With transition-state theory on r2SCAN+rVV10, we obtain for the reaction O-H* + Hf(NMe2)4 → O-Hf(NMe2)3* + HNMe2 (Hf(NMe2)4 = tetrakis(dimethylamido)hafnium) at a full inhibitor layer of butyltrihydroxysilane (bound by Si(nBu)(OH)3 + OH* → SiC4H11O3* + H2O; 4.2 per nm²), less one molecule per cell, on a-HfO2 (6.7 OH/nm²) (1.19 nm² cell, gas at 10 Pa) (remark: not checked against measurements; one patch of a glass that a learned potential made; the inhibitors move aside, over an unknown barrier; the reference layer relaxed to a lower form; with estimated vibrations) a log10(net TOF / s⁻¹) at 150 °C, without competing reactions of -29.8, a log10(net TOF / s⁻¹) at 250 °C, without competing reactions of -25.2 and a log10(net TOF / s⁻¹) at 350 °C, without competing reactions of -22.0.

With r2SCAN+rVV10, we obtain for the reaction [C6H6O3P]* + Ru(tmm)(CO)3 → [C6H6O3P]Ru(tmm)(CO)2* + CO (Ru(tmm)(CO)3 = tricarbonyl(trimethylenemethane)ruthenium) at a full inhibitor layer of phenylphosphonic acid (bound by PhPO3H2 + OH* → PC6H6O3* + H2O; 3.4 per nm²) on a-SiO2 (4.1 OH/nm²) (1.45 nm² cell) (remark: an unconfirmed saddle; one patch of a glass that a learned potential made; the slab has a lower form) a Bader charge on the reacting O atom in the transition state of -1.48 e, a Bader charge on the reacting Ru atom in the transition state of 0.86 e and a Bader charge on the reacting C atom in the transition state of 1.16 e.

With transition-state theory on rev-vdW-DF2//r2SCAN+rVV10, we obtain for the reaction [C2H5O]* + Mo(cht)(CO)3 → [C2H5O]Mo(cht)(CO)2* + CO (Mo(cht)(CO)3 = tricarbonyl(cycloheptatriene)molybdenum) at a full inhibitor layer of ethanol (bound by EtOH → C2H5O* + ½ H2; 6.7 per nm²), less one molecule per cell, on bare TiN(100) (1.78 nm² cell, gas at 10 Pa) (remark: not checked against measurements; a spectator ligand has slipped on or left its metal; its electronic state is in doubt; no saddle was found; the products lie above the transition state; with estimated vibrations) a log10(net TOF / s⁻¹) at 150 °C, without competing reactions of -23.5, a log10(net TOF / s⁻¹) at 250 °C, without competing reactions of -19.0 and a log10(net TOF / s⁻¹) at 350 °C, without competing reactions of -15.9.

With r2SCAN+rVV10, we obtain for MoCl5 adsorbed on a full inhibitor layer of (dimethylamino)dimethyl(3,3,3-trifluoropropyl)silane (bound by SiMe2(C2H4CF3)(NMe2) → SiC6H13NF3* + CH3*; 1.3 per nm²), less one molecule per cell, on bare tungsten(110) (1.48 nm² cell) a shortest adsorbate–surface Mo–W distance (Mo of the adsorbate, W of the surface) of 2.58 angstrom, a vertical distance of the precursor's Mo above the undisturbed layer's highest heavy atom of -2.8 angstrom and a net molecular charge in the adsorbed state (Bader partitioning) of -2.07 e.